Computed values

aluminum phosphide (F-43m), Si_P at the ISF on the (111) plane, charge state -1, relative to its bulk site on the lower-energy side of the polar fault; r2SCAN (VASP) (remark: not checked against measurements; uncertain by about 0.005 eV from the potential step across the fault); site energy E_site in hexagonal (ABA) stacking at a distance of 0.4 Å from the central plane of the fault in the anion-face direction: 0.013 eV; relative energy of the site with local hexagonal stacking 2.8 Å from the fault midplane on the cation-face side: 0.051 eV; site energy E_site in cubic (ABC) stacking at a distance of 3.6 Å from the central plane of the fault in the anion-face direction: -0.009 eV; site energy at 5.9 Å from the fault center toward the cation face (cubic stacking): 0.065 eV; site energy E_site in cubic (ABC) stacking at a distance of 9.9 Å from the central plane of the fault in the anion-face direction: 0.000 eV
dissociative electron attachment to gas-phase CrF2 yielding F⁻ and CrF; r2SCAN-D4//ωB97X-D3(BJ) (remark: not checked against measurements); 0 K thermochemical threshold energy: 1.82 eV
gas-phase reaction [ZnMeEt]2 → 2 ZnMeEt; ωB97M(2)//PBE0-D3(BJ) (remark: not checked against measurements; the dimer is a loose pair); 298 K dissociation enthalpy: 20.8 kJ mol⁻¹
adlayer of SiH3 on silicon-terminated RhSi (011) of MnP prototype (lattice constants b < a < c), in-plane cell area 1.58 nm²; rev-vdW-DF2 (remark: not checked against measurements); mean energy of formation per adsorbate from SiH4(g) and H2(g) at 2.5 per nm²: -1.12 eV; mean energy of formation per adsorbate from SiH4(g) and H2(g) at 3.8 per nm²: -1.03 eV; mean energy of formation per adsorbate from SiH4(g) and H2(g) at 5.1 per nm²: -0.95 eV; mean energy of formation per adsorbate from SiH4(g) and H2(g) at 6.3 per nm²: -0.83 eV; mean energy of formation per adsorbate from SiH4(g) and H2(g) at 7.6 per nm²: -0.71 eV; mean energy of formation per adsorbate from SiH4(g) and H2(g) at 10.1 per nm²: -0.46 eV
amorphous SiO2 with 4.1 OH per nm², inhibitor layer of pyrrole (bound by pyrrole + OH* → C4H4N* + H2O), 1.45 nm² cell; ωB97M-V//r2SCAN+rVV10 (remark: r2SCAN+rVV10 missed its lab check on layers' densities and losses; one patch of a glass that a learned potential made; the slab has a lower form; this layer may not form); mean reaction energy of the molecules added between 0 and 0.7 per nm²: 0.29 eV; mean reaction energy of the molecules added between 0.7 and 1.4 per nm²: 0.33 eV; mean reaction energy of the molecules added between 1.4 and 2.1 per nm²: 0.51 eV
TiN(111), with a full layer of NH in the places of the next N, band of the bend of NH bonded to three Ti (mixed with the skeletal bend at NH bonded to three Ti; the 3rd highest in wavenumber of 3 such; 17 modes per cell), in-plane cell area of 0.9 nm²; r2SCAN+rVV10 (remark: not checked against measurements; an idealized termination); IR intensity per cell with the field normal to the surface: 0.1 km/mol
amorphous InGaZnO4 cooled from the melt at 3 K/ps, 96 O atoms, defect-free, melt-quenched sample 4; r²SCAN (remark: not checked against measurements; a learned potential made the glass); average initial-state O 1s binding energy shift of the 4 atoms coordinated by 1 In, 2 Ga and 1 Zn relative to the overall O average: 0.17 eV; average initial-state O 1s binding energy shift of the 8 atoms coordinated by 1 In, 1 Ga and 1 Zn relative to the overall O average: -0.34 eV; average initial-state O 1s binding energy shift of the 3 atoms coordinated by 1 In, 1 Ga and 2 Zn relative to the overall O average: 0.29 eV; initial-state ΔBE(O 1s), avg. of the 4 atoms bonded to 1 In + 3 Zn vs. avg. of all O: 0.17 eV
two-Si-backed N dangling-bond trap near the Si3N4-on-Si(001) interface, 4.1 Å into the amorphous Si3N4 from interface 2, total charge 0, reaction: N• + H2 → N-H + H; r²SCAN (remark: one path at one site in one model; the start was held apart, and is no minimum; the H2 is bound to the site; the released atom ends up bonded, not free; a doubtful saddle; no saddle lies above both ends; a carrier stays in the bands, so the reacting atoms have another charge; not checked against measurements); forward barrier height: 0.00 eV